DFT results

amorphous InGaZnO4, O atom (bonded to 1 In and 2 Ga; 3.20 Å from the defect) at an O vacancy (charge 0; the missing O was bonded to 1 In and 3 Zn; nearest metals Zn at 1.6 Å, Zn at 1.8 Å, In at 1.9 Å, Zn at 2.5 Å and Ga at 3.3 Å) / r2SCAN meta-GGA (remark: such values missed their lab check; a learned potential made the glass) / C_Q(¹⁷O) 4.34 MHz / η_Q 0.40